Calculations on the reaction O-H* + SiCl4 → O-SiCl3* + HCl on NH₂/OH/NH-terminated amorphous Si₂N₂O (1.7, 3.4 and 3.4 groups/nm², respectively) (1.18 nm² supercell, gas pressure 10 Pa) with transition-state theory on rev-vdW-DF2//r2SCAN+rVV10 (remark: this method missed its lab check on sticking probabilities; its edge-sharing tetrahedra may be unusually reactive; one patch of a glass that a learned potential made; the slab has a lower form; with estimated vibrations) yield a Arrhenius activation energy of the reaction from the adsorbed state (250 °C) of 0.48 eV, a log10 of the rate constant of the reaction from the adsorbed state in s⁻¹ (250 °C) of 6.5, a log10 of the reverse rate constant in s⁻¹ (250 °C) of 6.5 and a log10 of the reaction probability per collision (250 °C) of -6.5. Calculations on gaseous SiMe2(NMe2) (name: (dimethylamido)dimethylsilicon) with ωB97X-D3(BJ) yield a Si-C distance (center to ligand) of 1.884 Å, a Si-N distance of 1.736 Å, a C-Si-C angle of 109 degrees and a C-Si-N angle of 109 degrees. Calculations on N on Si's site next to Sn on Si's site in diamond cubic Si in Fd-3m (charge +1, atom: Si with 1 N at 1.96 Å and 3 Si at 2.39 to 2.42 Å, 2.0 Å from the defect) with PBEsol ΔSCF on r2SCAN geometries (remark: such values missed their lab check; one k-point can split like atoms by about 0.3 eV; the frozen core may make Si's shifts 10 to 20% too large; less sure, as charge may have moved towards the hole) yield a core-level Si 2p binding-energy shift (relative to the perfect crystal) of 1.28 eV. With r2SCAN with semicore states, we obtain for an O atom (bonded to 2 In, 1 Ga and 1 Zn at 2.02 to 2.22 Å) in amorphous In-Ga-Zn oxide (In:Ga:Zn = 5:1:6) (defect-free, quenched sample 1) (remark: such values missed their lab check; a learned potential made the glass) a quadrupole coupling C_Q of ¹⁷O of -2.17 MHz.